Formula	Case	Theory	Remark	Result
interstitial H in amorphous In-Ga-Mg oxide (In:Ga:Mg = 1:1:1)	154-atom sample no. 5	DD-PBE0	a learned potential made the glass; the activation energy is too high, to judge by measurements on In-Ga-Zn oxides	long-range migration barrier from the lowest-energy site, charge state +1 1.99 eV
interstitial H in amorphous In-Ti oxide (In:Ti = 5:1)	155-atom sample no. 2	HISS	a learned potential made the glass; the activation energy is too high, to judge by measurements on In-Ga-Zn oxides	long-range migration barrier from the lowest-energy site, charge state +1 1.64 eV
H_i in a-In-W-O (In:W = 5:1)	165-atom supercell, sample 5	HSE06 (relaxed in HSE06)	a learned potential made the glass; the activation energy is too high, to judge by measurements on In-Ga-Zn oxides	long-range migration barrier from the lowest-energy site, charge state +1 1.06 eV
H_i in a-In-Ge-O (In:Ge = 5:1)	155-atom supercell, sample 4	HSE06	a learned potential made the glass; the activation energy is too high, to judge by measurements on In-Ga-Zn oxides	long-range migration barrier from the lowest-energy site, charge state +1 1.19 eV
interstitial H in amorphous Ga2O3	180-atom sample no. 3	r2SCAN	a learned potential made the glass; the activation energy is too high, to judge by measurements	long-range migration barrier from the lowest-energy site, charge state +1 1.05 eV
interstitial H in amorphous InGaZnO4 of low density (4.75 g/cm³)	168-atom sample no. 4	HSE06 (relaxed in HSE06)	a learned potential made the glass; the activation energy is too high, to judge by measurements	long-range migration barrier from the lowest-energy site, charge state +1 1.22 eV
an O vacancy in amorphous In-Ga-Zn oxide (In:Ga:Zn = 5:1:3)	168-atom sample no. 2	HSE06	a learned potential made the glass; not checked against measurements; corrected for the glass's own relaxation	long-range migration barrier from the lowest-energy site, charge state +2 1.54 eV
interstitial hydrogen in amorphous indium tin zinc oxide (In:Sn:Zn = 4:1:1)	150-atom supercell, sample 3	HSE06 (relaxed in HSE06)	a learned potential made the glass; the activation energy is too high, to judge by measurements on In-Ga-Zn oxides; the highest saddle's energy is only estimated	long-range migration barrier from the lowest-energy site, charge state +1 1.39 eV
interstitial H in amorphous In-Si-Zn oxide (In:Si:Zn = 3:1:2)	145-atom sample no. 2	DD-PBE0	a learned potential made the glass; the activation energy is too high, to judge by measurements on In-Ga-Zn oxides	long-range migration barrier from the lowest-energy site, charge state +1 1.44 eV
H_i in a-In-Si-O (In:Si = 5:1)	155-atom supercell, sample 1	HSE06	a learned potential made the glass; the activation energy is too high, to judge by measurements on In-Ga-Zn oxides	long-range migration barrier from the lowest-energy site, charge state +1 1.17 eV
interstitial hydrogen in amorphous indium tungsten zinc oxide (In:W:Zn = 3:1:2)	155-atom supercell, sample 3	HSE06 (relaxed in HSE06)	a learned potential made the glass; the activation energy is too high, to judge by measurements on In-Ga-Zn oxides	long-range migration barrier from the lowest-energy site, charge state +1 1.32 eV
an O vacancy in amorphous In2O3	180-atom sample no. 2	HSE06	a learned potential made the glass; not checked against measurements; corrected for the glass's own relaxation	long-range migration barrier from the lowest-energy site, charge state +2 1.34 eV